First-principles data

formula	system	method	remark	Mo–O distance between the reacting atoms in the transition state [Å]	Mo–C distance between the reacting atoms in the transition state [Å]
a-SiO₂ (4.1 OH/nm²)	reaction Mo(CO)6 → Mo(CO)5* + CO at a full inhibitor layer of (dimethylamino)dimethyl(octyl)silane (bound by SiMe2(nOct)(NMe2) + H* → SiC10H23* + C2H7N; 2.8 per nm²), 1.45 nm² periodic slab model	r2SCAN+rVV10	an unconfirmed saddle; one patch of a glass that a learned potential made; the slab has a lower form	2.67	3.07